Formula, Symmetry, System, Theory, Remark, Result
Mg4Pb6Se4TeS5, Pm, -, GGA-PBEsol, -, hole eff. mass (directional harmonic avg.) 0.182 m_e
AlAg2NaF6, Fm-3m, -, MS-B86bl, doubtful, hole eff. mass (directional harmonic avg.) 3.552 m_e
C18H14O2S2, P-1, at 1 GPa, rev-vdW-DF2, -, hole eff. mass (directional harmonic avg.) 1.475 m_e
GaAl6ScAs8, P3m1, -, WC, -, hole eff. mass (directional harmonic avg.) 0.282 m_e
C10H10O4S2, P-1, -, MVS, -, hole eff. mass (directional harmonic avg.) 1.658 m_e
Al2Te2ClBr, Cm, -, DFT-LDA, -, hole eff. mass (directional harmonic avg.) 0.462 m_e
C4H3Cl2NS, P21/c, at 1.5 GPa, r²SCAN+D3(BJ), -, hole eff. mass (directional harmonic avg.) 2.080 m_e
ilmenite-type calcium stannate, -, -, PBEsol+D3(BJ), doubtful, hole eff. mass (directional harmonic avg.) 2.309 m_e
AsSe2, C2, -, r²SCAN+D3(BJ), -, hole eff. mass (directional harmonic avg.) 0.448 m_e
ZnHgPbSe3, P3m1, -, GGA-PBEsol, -, hole eff. mass (directional harmonic avg.) 0.549 m_e
fcc argon, -, -, vdW-DF3-opt2, doubtful, hole eff. mass (directional harmonic avg.) 2.415 m_e
In2PbTe4, I422, -, GGA-PBEsol, -, hole eff. mass (directional harmonic avg.) 0.528 m_e
CdPb4S2Te3, Cm, at 2 GPa, r2SCAN meta-GGA, -, hole eff. mass (directional harmonic avg.) 0.221 m_e
GaMgF5, C2/c, (100) in-plane biaxial strain of -2.4%, GGA-PBEsol, -, hole eff. mass (directional harmonic avg.) 3.591 m_e; E_strained − E_unstrained 9.946 meV/atom; ⟨σ∥⟩ (tension positive) -5.719 GPa
Cd3Mg2S3Se2, Imm2, -, mBJ, -, hole eff. mass (directional harmonic avg.) 0.783 m_e
C6H4Br2O2Se, Pc, at 1.5 GPa, r²SCAN+D3(BJ), doubtful, hole eff. mass (directional harmonic avg.) 3.773 m_e
Rh2I5Br, Cm, -, optPBE-vdW, doubtful, hole eff. mass (directional harmonic avg.) 2.481 m_e
AuLiRb2H6, I4/mmm, under uniaxial strain of -1% in the [100] direction, GLLB-SC, doubtful, hole eff. mass (directional harmonic avg.) 1.175 m_e
In2MgSiN4, I-42m, "(001) in-plane biaxial strain of +2.4%, no out-of-plane cell relaxation", GGA-PBEsol, -, hole eff. mass (directional harmonic avg.) 0.890 m_e; E_strained − E_unstrained 14.53 meV/atom; ⟨σ∥⟩ (tension positive) 7.342 GPa
C6H5I2N, P212121, +2% biaxial strain in the (010) plane, rVV10, -, hole eff. mass (directional harmonic avg.) 3.337 m_e; E_strained − E_unstrained 0.428 meV/atom; ⟨σ∥⟩ (tension positive) 0.228 GPa
C16H11BrO, P1, -, r²SCAN+rVV10+SOC, -, hole eff. mass (directional harmonic avg.) 2.482 m_e
Cs2SnClBr5, I4mm, -, GGA-PBEsol, doubtful, hole eff. mass (directional harmonic avg.) 1.089 m_e
Si2H7NS, Cc, (001) in-plane biaxial strain of -0.75%, DFT-LDA, "doubtful: the cells may differ in a second way, such as a distortion that only some of them made, so their differences needn't come from the stated change", hole eff. mass (directional harmonic avg.) 1.420 m_e
Ca3Sr3As4N2, P-62m, -, r2SCAN meta-GGA, -, hole eff. mass (directional harmonic avg.) 0.666 m_e
CuAg2F4, Cmce, (001) in-plane biaxial strain of +0.5%, r2SCAN meta-GGA, -, hole eff. mass (directional harmonic avg.) 1.748 m_e; highest spin magnetic moment among all atomic sites 0.716 Bohr magnetons; E_strained − E_unstrained 0.119 meV/atom; ⟨σ∥⟩ (tension positive) 0.336 GPa
TaSrSbO6, P312, -, LMBJ, doubtful, hole eff. mass (directional harmonic avg.) 4.687 m_e
C6N6Se3, P21, at 2 GPa, MS0, -, hole eff. mass (directional harmonic avg.) 1.379 m_e
CdLiSeH, R-3m, -, r²SCAN+rVV10, -, hole eff. mass (directional harmonic avg.) 0.700 m_e
UBi2O6, P-3m1, "+3% biaxial strain in the (0001) plane, other dimensions held", mTASK, -, hole eff. mass (directional harmonic avg.) 2.514 m_e
C2H2BClF3N, P-1, -, r²SCAN+D3(BJ), doubtful, hole eff. mass (directional harmonic avg.) 5.089 m_e
InScS2, P63/mmc, "(10-10) in-plane biaxial strain of +1%, no out-of-plane cell relaxation", r²SCAN+rVV10+SOC, -, hole eff. mass (directional harmonic avg.) 0.298 m_e; E_strained − E_unstrained 1.840 meV/atom; ⟨σ∥⟩ (tension positive) 1.301 GPa
HfGeO4 (hafnium germanate), P-4m2, -, SCAN, doubtful, hole eff. mass (directional harmonic avg.) 1.624 m_e